DFT results

formula, symmetry, system, theory, remark, result
CaMgY2, -, "(110) slab, about 8 Å thick (on the ordered crystal's own axes)", HSE06, -, average DOS within approximately ±0.2 eV of the Fermi level 0.910 states/eV per atom
Pt8V, No. 139, "(1 1 0) slab, 17.6 Å film", HSE06, -, average DOS within approximately ±0.2 eV of the Fermi level 0.782 states/eV per atom
Ag3Mg4Rh2, No. 164, "(10-10) slab, 7.7 Å film", mBEEF, -, average DOS within approximately ±0.2 eV of the Fermi level 0.421 states/eV per atom
LaNi2ScSi2, No. 164, "(11-20) slab, 8.2 Å film", r²SCAN+rVV10, -, average DOS within approximately ±0.2 eV of the Fermi level 0.530 states/eV per atom
As2HfP2Ti3, No. 156, "(11-20) slab, 7.1 Å film", r²SCAN, -, average DOS within approximately ±0.2 eV of the Fermi level 0.704 states/eV per atom
Cr2NiPd6, No. 69, "(0 0 1) slab, 11.6 Å film", r²SCAN, not the ground state, average DOS within approximately ±0.2 eV of the Fermi level 1.123 states/eV per atom; spin polarisation of the electronic states near the Fermi level 27.11 %; maximum atom-resolved spin moment 3.565 μB
Au2NbZn3, No. 123, "(1 0 1) slab, 5.5 Å film", HSE06, -, average DOS within approximately ±0.2 eV of the Fermi level 0.423 states/eV per atom
MgNi, P63/mmc, "(10-10) surface, 12.9 Å film", HSE06, -, average DOS within approximately ±0.2 eV of the Fermi level 0.389 states/eV per atom